Simulation summary

formula	symmetry	case	method	remark	result
tetragonal P42/nmc HfO<sub>2</sub> with Ho substituting 12.5% of the cation sites and charge-compensating vacancies on 3.12% of the O sites	-	stress-free, one quasi-random Hf28Ho4O62 cell	r2SCAN+rVV10	the tetragonal cell is distorted, and is tetragonal only on average	mean atomic charge of Ho from Bader analysis 2.23 e; mean atomic charge of Hf from Bader analysis 2.73 e; mean atomic charge of O from Bader analysis -1.38 e
*N<sub>2</sub>H<sub>4</sub> → *NH<sub>2</sub>NH + *H on CH<sub>2</sub>CHCH<sub>2</sub>*-precovered Ru(0001), 2.9 CH<sub>2</sub>CHCH<sub>2</sub>* nm⁻²	-	1.02 nm² cell	r2SCAN+rVV10//rev-vdW-DF2	the same calculation in rev-vdW-DF2 missed its lab check on clean surfaces' barriers; any barrier to entering the layer is left out	energy of the activated complex relative to the reactant in the gas phase -0.52 eV
interstitial Si near the interface of SiO2 on Si(001) (model 3)	-	5.4 Å into the Si from interface 1, bonded to 4 Si at charge +2, bonded to 4 Si at charge -1	r²SCAN	one site in one model; one charge is only metastable; the defect moves or rebonds away from this site; the same calculation in HSE06 missed its lab check	energy of the 0/-1 charge transition level above the valence-band maximum of silicon 0.95 eV
V_O with added F near the a-La<sub>2</sub>O<sub>3</sub>/a-SiO<sub>2</sub> interface	-	0.5 Å into the amorphous La2O3 from interface 1	HSE	one site in one model; a nearby site is lower; a lower state of another sort isn't counted; a lower structure may be missing; not checked against measurements	F binding energy relative to interstitial F 4.8 Å into a-SiO<sub>2</sub>, positive if bound, E<sub>F</sub> at the VBM of a-La<sub>2</sub>O<sub>3</sub> 4.72 eV
Ga-doped antipolar orthorhombic Pbca ZrO<sub>2</sub> with 6.25% Ga on the cation sites and 1.56% charge-compensating O vacancies on the O sites	-	clamped to the polar phase's (111) plane at +2% biaxial strain, in its own lowest orientation, one quasi-random Zr30Ga2O63 cell	DFT-LDA	not checked against measurements	energy difference from the polar Pca2_1 film, E − E<sub>film</sub>(Pca2_1) 9.5 meV per formula unit
bare (110) face of InAs	-	O atom (in CH3O; bonded to C, and to In of the surface) of the adsorbed product of the step MeOH → OMe* + H* (MeOH dissociates at a bond to H), coverage 0.64 per nm²	PBEsol ΔSCF on r2SCAN+rVV10 geometries	not checked against measurements; the product may have lower forms	ΔBE(O 1s) vs. O bonded to H and C in MeOH(g) -4.58 eV
reaction NiCp(NO)* → Ni(Cp)* + NO* on Si-terminated NiSi2(111) precovered with 15.6 Ni per nm²	-	1.15 nm² cell	r2SCAN+rVV10//rev-vdW-DF2	the same calculation in rev-vdW-DF2 missed its lab check on clean surfaces' barriers; it binds differently on the clean surface	transition-state energy relative to that on the clean surface, both referenced to the gas phase -0.73 eV
intermetallic IrAl	Pm-3m	rhenium diffusion by exchange with a vacancy, on Ir's site, paired with a vacancy of Ir	r²SCAN	-	q<sub>Bader</sub>(Re) at the transition state -0.79 e; m_Re at the TS 1.20 Bohr magnetons; transition-state relaxation volume 3.3 Å^3; shortest Re-Al interatomic distance at the saddle point 2.47 Å; shortest Re-Ir interatomic distance at the saddle point 2.63 Å
substitutional N on an O site near the amorphous HfO<sub>2</sub>/amorphous InGaZn<sub>4</sub>O<sub>7</sub> interface	-	0.8 Å into the amorphous InGaZn4O7 from interface 2, at a site bonded to 1 Hf + 1 In + 2 Zn	HSE	one site in one model; the glass itself may hold the carrier; includes a wider rearrangement of the stack; not converged with the cell's size; this method missed its lab check; includes rebonding	mass-weighted atomic displacement on charge capture or emission, ΔQ (+4/-1) 35.9 amu^½ Å
bare Mo(110)	-	band of the symmetric Ru-C stretch of CH bonded to two C and Ru (mixed with the symmetric Mo-Ru stretch of Ru bonded to five C and four Mo; one mode per cell) at the reacting site after the step RuCp2 → Ru(C5H5)* + C5H5*, 1.1 nm² cell	r2SCAN+rVV10	the product may have lower forms	average bond length for the stretching mode 2.312 Å; Cartesian harmonic force constant k coupling the two atoms along their bond 3.2 eV/Å²; contrib. of named motion to band 60 %
Ir	Fm-3m	adsorbed atomic H on the (111) surface, unreconstructed, with the B step (close-packed, with a triangular microfacet), on the vicinal (332) surface with terraces 12.5 Å wide, one H per 8.1 Å of step, with H at the step, in an fcc hollow, bonded to 2 Ir of the terrace and 1 Ir of the step's foot	GGA-PBEsol	not checked against measurements; on a coarse k-mesh; may be a saddle	energy relative to the most stable step site 0.37 eV
gaseous GeF3	-	name: trifluorogermyl radical	G0W0@ωB97X-D3(BJ)//ωB97X-D3(BJ)	not checked against measurements	E<sub>B</sub> of occupied level 7 (numbered from the HOMO, degenerate levels grouped) 17.6 eV; E<sub>B</sub> of occupied level 8 (numbered from the HOMO, degenerate levels grouped) 19.8 eV; E<sub>B</sub> of occupied level 9 (numbered from the HOMO, degenerate levels grouped) 20.4 eV; E<sub>B</sub> of occupied level 10 (numbered from the HOMO, degenerate levels grouped) 37.0 eV; E<sub>B</sub> of occupied level 11 (numbered from the HOMO, degenerate levels grouped) 37.8 eV
rearranged form of amorphous HfO2 with F, then modified (O replaced by 2 F: 1.7 per nm²)	-	recoil ejection of HfF from the surface, kick along the outward normal to the group HfF as a whole, which has 5 Hf-O and 2 Hf-F bonds to the surface and whose Hf lies 3.35 Å below the highest atom, 1.19 nm² cell at 0 K, one trajectory after a recoil of 18.64 eV, the departing fragment being the kicked atoms with any ligands that hung on them, less any that have broken away	r2SCAN molecular dynamics	may be off, as the trajectory didn't conserve energy well; a learned potential made the glass	kinetic energy associated with the fragment's normal velocity at 119.86 fs 4.09 eV; kinetic energy associated with the fragment's normal velocity at 146.58 fs 3.11 eV; kinetic energy associated with the fragment's normal velocity at 176.03 fs 2.83 eV; kinetic energy associated with the fragment's normal velocity at 203.44 fs 3.11 eV; kinetic energy associated with the fragment's normal velocity at 235.34 fs 2.88 eV; kinetic energy associated with the fragment's normal velocity at 267.12 fs 1.74 eV
gaseous Ti(SiMe3)(OMe)3	-	name: trimethoxo(trimethylsilyl)titanium	G0W0@ωB97X-D3(BJ)//ωB97X-D3(BJ)	not checked against measurements	E<sub>B</sub> of occupied level 13 (numbered from the HOMO, degenerate levels grouped) 21.6 eV; E<sub>B</sub> of occupied level 14 (numbered from the HOMO, degenerate levels grouped) 21.8 eV; E<sub>B</sub> of occupied level 15 (numbered from the HOMO, degenerate levels grouped) 22.4 eV; E<sub>B</sub> of occupied level 16 (numbered from the HOMO, degenerate levels grouped) 30.0 eV
β-Si<sub>3</sub>N<sub>4</sub>(0001) with 6.0 NH<sub>2</sub>/nm² and 6.0 NH/nm²	-	band of the wag of NH2 bonded to Hf (mixed with the torsion of NH2 bonded to Hf; the lower in wavenumber of 2 such; one mode per cell) at the reacting site after the step N-Hf(NH2)(NMe2)2* + NH3 → N-Hf(NH2)2(NMe2)* + HNMe2 (earlier: Hf(NMe2)4 binds at N-H and loses NMe2 as HNMe2, then NH3 replaces the grafted group's NMe2 with NH2, releasing HNMe2), 1.5 nm² cell	rev-vdW-DF2	such values missed their lab check in r2SCAN+rVV10; the product may have lower forms; less sure, as it couples to atoms that were held	harmonic vibrational wavenumber ν̃ 373 cm⁻¹
aqueous cleavage of the Si-O bond of Si(OH)3-OCH3 (a cluster model of deposited SiO2) by water (helped by H3PO4)	-	3 further explicit waters, etchant at 1 mol/L, associative path	LC-ωPBE-D3(BJ)/SMD//B3LYP-D4	this method missed its lab check	maximum Gibbs energy rise from the reactants or any minimum to a later transition state at 25 °C 69.5 kJ/mol; log₁₀(k<sub>TST</sub>/s⁻¹) per bond (25 °C, [etchant] = 1 M) 0.6
bare (110) face of RuAl	-	C atom (bonded to 3 C, and to Ru of the surface) of intact adsorbed (2,4-dimethylpentadienyl)(ethylcyclopentadienyl)ruthenium, coverage 1.00 per nm²	r2SCAN on r2SCAN+rVV10 geometries	partly dissociated, with a bond stretched by over 18%	ground-state partial charge on C from Bader analysis -0.09 e; final-state Bader charge of C, including the core-hole charge -1.20 e; adsorbate Bader electron gain in the core-hole state (overstates charge transfer) 0.90
amorphous Ga2O3	-	O atom (bonded to 3 Ga; 3.46 Å from the defect) at an O vacancy (charge +2; the missing O was bonded to 4 Ga; nearest metals Ga at 2.1 Å, Ga at 2.2 Å, Ga at 2.3 Å, Ga at 2.5 Å and Ga at 3.4 Å)	LAK on r2SCAN geometries	such values missed their lab check; a learned potential made the glass	¹⁷O C_Q 5.53 MHz
OH-terminated anatase TiO<sub>2</sub>(001) (4.7 terminal OH nm⁻²)	-	surface Ti atom (bonded to 5 O, and to Cl of the adsorbate; 1.6 Å below the adsorbate-free surface's top heavy atom) beside intact adsorbed SiH2Cl2, coverage 0.78 per nm²	r2SCAN ΔSCF on r2SCAN+rVV10 geometries	its lab check passed, but had no case like this; the real surface's full reconstruction is left out; partly dissociated, with a bond stretched by over 18%; its calibration, in a metal, may not carry over; less sure for a transition metal in a compound	Ti 2p3/2 binding energy (referenced to the vacuum level of the adsorbate-free surface, calibrated to one measured line) 463.43 eV
W<sub>2</sub>C (tungsten carbide)	P-31m	palladium diffusion by exchange with a vacancy, on W's site, paired with a vacancy of W	optB86b-vdW on r2SCAN geometries	the same calculation in r2SCAN missed its lab check	extrinsic diffusion activation energy (fixed vacancy concentration) 2.67 eV
2H-AlN	-	(H<sub>i</sub>–Ti<sub>Al</sub>) defect complex, charge -2, spin 1, about Cs symmetry, nucleus: Al with 4 N at 1.80 to 1.91 Å, 3.15 Å from the atom with the most spin, mean of 2 alike	r2SCAN on HSE06 geometries	the isotropic part lacks core polarization	²⁷Al isotropic hyperfine coupling constant 15.4 MHz; axial part b of the aluminum-27 hyperfine interaction (A∥ = A<sub>iso</sub> + 2b) 0.77 MHz
glassy SnO<sub>2</sub>	-	one Ar atom, at one cell's bottleneck, in a ring of 5 Sn and 5 O atoms, centred 1.63 Å from the nearest atom of the undisturbed glass, closest contact Ar to O 2.40 Å	r2SCAN on r2SCAN+rVV10 geometries	not checked against measurements; a learned potential made the glass; bonds of the glass change	E<sub>TS</sub> − E<sub>gas</sub> for permeation (TS: highest point of the easiest path through the glass, gas: free-gas reference state) 4.70 eV; diffusion activation energy E<sub>D</sub> (maximum along the most favourable pathway through the glass, measured from the most stable site) 4.31 eV
near-interface V_O at the 4H-SiC(1-100)/SiO<sub>2</sub> interface	-	5.5 Å into the amorphous SiO2 from interface 1, at a site bonded to 2 Si	HISS	one site in one model; the same calculation in HSE06 missed its lab check	Hubbard U of the defect level, U_eff, with q = +1 as the middle charge state -0.53 eV
GaP (gallium phosphide)	F-43m	recoiling Ga atom, bonded to 4 P, 144-atom cell at 0 K, kicked along [-1 0.15 0.55], 46° from pointing at a bonded neighbour, on a line that passes 1.1 Å from the P atom 4.4 Å ahead, one trajectory after a recoil of 27.1 eV	r2SCAN molecular dynamics	-	PKA displacement at t = 654.74 fs 6.35 Å; PKA displacement at t = 978.23 fs 6.51 Å
Ir_Ta in TaSi<sub>2</sub>(10-12) (Si-terminated, site depth 4.2 Å)	-	-	rev-vdW-DF2	this method missed its lab check on pure metals	Ir-for-Ta substitution energy vs. solid iridium and tantalum 1.10 eV
isolated In adatom on siloxane-terminated α-quartz SiO<sub>2</sub>(0001)	-	-	HSE06//r2SCAN+rVV10	the same calculation in r2SCAN+rVV10 missed its lab check on barriers	adatom migration barrier for hopping in the most favorable direction 0.021 eV
the aqueous half-reaction [Co(C10H12N2O8)]⁻ + H2O + e⁻ ⇌ [Co(C10H12N2O8)(H2O)]²⁻	-	ligand, in any protonation state: ethylenediaminetetraacetate	ωB97M-V/SMD//B3LYP-D4 with no outer waters and a literature proton hydration energy	this method missed its lab check; the method's mean absolute error on like measurements is 0.49 V	E° vs SHE 0.36 V
H in an interstitial position in amorphous In-Ga-Sn-Zn oxide (In:Ga:Sn:Zn = 2:1:1:2)	-	mean over O sites bonded to 1 Ga + 1 Sn + 2 Zn	r²SCAN	a learned potential made the glass; not checked against measurements	ΔE relative to the O-site average, q = +1 0.04 eV
hydroxylated bixbyite Y2O3(111), with 3.1 bridging OH per nm²	-	etch step *Y + *OH + HF(g) + H2O(g) → *Y-F + H2O(g) + H2O(g) (HF turning OH into H2O, with H2O as the proton's relay), 1.94 nm² cell	RPBE//r2SCAN+rVV10	not checked against measurements; a lower path may exist	activation energy E<sub>a</sub>, referenced to the adsorbed state 0.58 eV; apparent activation barrier relative to the separated reactants -0.22 eV; reverse activation barrier relative to the adsorbed products 1.40 eV
c-Si	-	(Sn<sub>Si</sub>–Au<sub>Si</sub>) defect complex, charge 0, spin 1/2, about Cs symmetry, nucleus: Si with 3 Si at 2.32 to 2.36 Å and 1 Au at 2.36 Å, 4.13 Å from the atom with the most spin	HSE	rough, as it's sensitive to the k-mesh; the isotropic part lacks core polarization	²⁹Si isotropic hf coupling (A<sub>xx</sub> + A<sub>yy</sub> + A<sub>zz</sub>)/3 28.3 MHz; A<sub>dip</sub>(²⁹Si) (A∥ = A<sub>iso</sub> + 2A_dip) 2.80 MHz
GaN (P63mc) with Sb on 6.25% of the N sites (2.7×10²¹ cm⁻³)	-	periodic array of neutral dopants, at the undoped r2SCAN lattice, no spin-orbit coupling	r²SCAN	not checked against measurements; the valence band edge is ill-defined	doping-induced shift of the lowest sublevel of the split valence band edge -0.208 eV; spectral weight in the lowest-energy level arising from valence band edge splitting 65 %; shift caused by doping in the second lowest of the levels split from the top of the valence band 2.125 eV; spectral weight of the second-lowest VBM-derived level 18 %
amorphous indium zinc oxide with an atomic In:Zn ratio of 2:1	-	In atom (bonded to 5 O and 1 H; to 6 O without the defect; 2.20 Å from the defect) at an O vacancy holding one H (charge +1; as H on metal; the missing O was bonded to 4 In; nearest metals In at 2.1 Å, In at 2.2 Å, In at 2.4 Å, In at 2.8 Å and Zn at 3.7 Å)	r²SCAN	such values missed their lab check, which had only other elements; a learned potential made the glass; the structure isn't a minimum in HSE06	¹¹⁵In NMR quadrupolar coupling parameter C_Q 297 MHz; η<sub>Q</sub> 0.84